First-principles data

At the r2SCAN+rVV10 shifted to the HSE06 gap level, Fr₂YInCl₆ [Fm3̄m, cubic] shows a refractive index at long wavelengths of 1.78, an electronic permittivity of 3.18, a refractive index at 589 nm of 1.83, a Abbe number of 23, an onset of direct absorption at 1 per μm of 4.05 eV and a computed onset above band gap of 0.05 eV.
According to r2SCAN+rVV10 shifted to the HSE06 gap, C₄H₄ON₂S [P1̄, triclinic] has a refractive index at long wavelengths of 1.90, an electronic permittivity of 3.60, a refractive index at 589 nm of 1.97, a birefringence at long wavelengths of 0.589, a birefringence at 589 nm of 0.677 and a Abbe number of 17.
At the r2SCAN shifted to the HSE06 gap level, Cu₃PuSe₃ [R3̄, rhombohedral] shows a refractive index at long wavelengths of 2.96, an electronic permittivity of 8.76, a refractive index at 589 nm of 3.61, a birefringence at long wavelengths of 0.078, a birefringence at 589 nm of 0.353 and an onset of direct absorption at 1 per μm of 1.80 eV.
According to r2SCAN+rVV10 shifted to the HSE06 gap, SrCa₈Sb₆ [R3̄, rhombohedral] has a refractive index at long wavelengths of 2.75, an electronic permittivity of 7.58, a refractive index at 589 nm of 3.29, a birefringence at long wavelengths of 0.065, a birefringence at 589 nm of 0.135 and an onset of direct absorption at 1 per μm of 2.43 eV.
At the r2SCAN+rVV10 shifted to the HSE06 gap level, Rb6InP3 [P1] shows a refractive index at long wavelengths of 2.41, an electronic permittivity of 5.79, a refractive index at 589 nm of 3.04, a birefringence at long wavelengths of 0.334, a birefringence at 589 nm of 0.677 and an onset of direct absorption at 1 per μm of 1.53 eV.
According to r2SCAN shifted to the HSE06 gap, LiCdRuF6 [P-31c] has a refractive index at long wavelengths of 1.60, an electronic permittivity of 2.56, a refractive index at 589 nm of 1.62, a birefringence at long wavelengths of 0.025, a birefringence at 589 nm of 0.025 and a Abbe number of 39.
At the r2SCAN+U shifted to the HSE06 gap level, RaFeO₂Br [Cmcm, orthorhombic] shows a refractive index at long wavelengths of 1.88, an electronic permittivity of 3.55, a refractive index at 589 nm of 1.95, a birefringence at long wavelengths of 0.143, a birefringence at 589 nm of 0.173 and an onset of direct absorption at 1 per μm of 3.20 eV.
At the r2SCAN shifted to the HSE06 gap level, YWN₃ [C2/c, monoclinic] shows a refractive index at long wavelengths of 2.53, an electronic permittivity of 6.41, a refractive index at 589 nm of 2.68, a birefringence at long wavelengths of 0.104, a birefringence at 589 nm of 0.114 and a Abbe number of 13.
At the r2SCAN+rVV10 shifted to the HSE06 gap level, arsenic pentaselenide [Fdd2, orthorhombic] shows a refractive index at long wavelengths of 2.60, an electronic permittivity of 6.78, a refractive index at 589 nm of 2.91, a birefringence at long wavelengths of 0.225, a birefringence at 589 nm of 0.193 and an onset of direct absorption at 1 per μm of 2.52 eV. In experiments on As2Se5 (amorphous, glass), the refractive index is 2.653 (at 5000 nm).
According to r2SCAN+rVV10 shifted to the HSE06 gap, Ba₃Sb₂O [Pbam, orthorhombic] has a refractive index at long wavelengths of 2.84, an electronic permittivity of 8.06, a refractive index at 589 nm of 3.06, a birefringence at long wavelengths of 0.318, a birefringence at 589 nm of 0.408 and an onset of direct absorption at 1 per μm of 1.26 eV.
According to r2SCAN shifted to the HSE06 gap, CuMgF6 [R-3] has a refractive index at long wavelengths of 2.06, an electronic permittivity of 4.24, a refractive index at 589 nm of 2.84, a birefringence at long wavelengths of 0.480, a birefringence at 589 nm of 1.712 and an onset of direct absorption at 1 per μm of 1.95 eV.
According to r2SCAN+rVV10 shifted to the HSE06 gap, Hg₃AsSe₄I [P6₃mc, hexagonal] has a refractive index at long wavelengths of 2.85, an electronic permittivity of 8.12, a refractive index at 589 nm of 3.49, a birefringence at long wavelengths of 0.302, a birefringence at 589 nm of 0.762 and an onset of direct absorption at 1 per μm of 2.09 eV.